Computed values

Within ωB97M-V/SMD//B3LYP-D4 with 12 explicit outer waters plus a DLPNO-CCSD(T) correction found without them, the aqueous equilibrium [GeCl4(OH)(H2O)]⁻ ⇌ [GeCl4(OH)2]²⁻ + H⁺ (remark: the same calculation in ωB97M-V/SMD missed its lab check; the method's mean absolute error on like measurements is 1.9 log units; a species often fell apart among outer waters) is found to have a pKa at 25 °C of 4.7. Within ωB97M-V/SMD//B3LYP-D4 with 12 explicit outer waters, the acid dissociation [Ce(C3H2O4)(H2O)8]⁺(aq) ⇌ [Ce(C3H2O4)(OH)(H2O)6](aq) + H2O + H⁺(aq) (ligand, in any protonation state: malonate) (remark: this method missed its lab check; the method's mean absolute error on like measurements is 1.6 log units) is found to have a pKa at 25 °C of 5.1 and a standard Gibbs energy of reaction at 25 °C of 29.1 kJ/mol. Within PBE0-D3(BJ)/SMD//B3LYP-D4 with 12 explicit outer waters, [Ce(H3SiO4)(H2O)7]²⁺(aq) ⇌ [Ce(H3SiO4)(OH)(H2O)6]⁺(aq) + H⁺(aq) (ligand, in any protonation state: silicate) (remark: the same calculation in ωB97M-V/SMD missed its lab check; the method's mean absolute error on like measurements is 2.2 log units) is found to have a pKa at 25 °C of 10.4. the acid dissociation [Cu(C2HO4)(H2O)5]⁺(aq) ⇌ [Cu(C2O4)(H2O)4](aq) + H2O + H⁺(aq) (ligand, in any protonation state: oxalate) was studied in LC-ωPBE-D3(BJ)/SMD//B3LYP-D4 with no outer waters and a literature proton hydration energy (remark: the same calculation in ωB97M-V/SMD missed its lab check; the method's mean absolute error on like measurements is 4.1 log units), where its pKa at 25 °C equals -4.4. Within PBE0-D3(BJ)/SMD//B3LYP-D4 with 12 explicit outer waters, [Ni(NH3)(H2O)5]²⁺(aq) ⇌ [Ni(NH3)(OH)(H2O)4]⁺(aq) + H⁺(aq) (remark: the same calculation in ωB97M-V/SMD missed its lab check; the method's mean absolute error on like measurements is 2.2 log units) is found to have a pKa at 25 °C of 6.0. Within r²SCAN-D4/SMD//B3LYP-D4 with no outer waters and a literature proton hydration energy, the dissociation step [Zn(C5H7O2)(H2O)4]⁺ = [Zn(C5H7O2)(OH)(H2O)3] + H⁺ (aqueous) (ligand, in any protonation state: acetylacetonate) (remark: the same calculation in ωB97M-V/SMD missed its lab check; the method's mean absolute error on like measurements is 4.0 log units) is found to have a pKa at 25 °C of 11.1. the dissociation of aqueous [Pd(OH)4(H2O)2] into H⁺ and [Pd(OH)5(H2O)]⁻ was studied in r²SCAN-D4/SMD//B3LYP-D4 with no outer waters and a literature proton hydration energy (remark: the same calculation in ωB97M-V/SMD missed its lab check; the method's mean absolute error on like measurements is 4.0 log units), where its pKa at 25 °C equals 5.7. the acid dissociation [CaF(H2O)7]⁺(aq) ⇌ [CaF(OH)(H2O)5](aq) + H2O + H⁺(aq) was studied in r²SCAN-D4/SMD//B3LYP-D4 with 12 explicit outer waters (remark: the same calculation in ωB97M-V/SMD missed its lab check; the method's mean absolute error on like measurements is 2.6 log units), where its pKa at 25 °C equals 9.3.